First-principles data

| Formula | Space group | System | Theory | Remark | ω_max(Γ) [cm^-1] |
|---|---|---|---|---|---|
| Y3LuB4 | Cm | +0.8% biaxial strain in the (001) plane | DFT-PBEsol | without LO-TO splitting | 938 |
| AgGa3 | P4/mmm, no. 123 | - | DFT (r2SCAN) | without LO-TO splitting | 156 |
| RaTiO3 | Pm-3m, no. 221 | - | DFT (r2SCAN) | without LO-TO splitting | 449 |
| Na2InYIBr5 | P1, no. 1 | - | PET-MAD-S 1.6 (machine-learned potential) | without LO-TO splitting | 185 |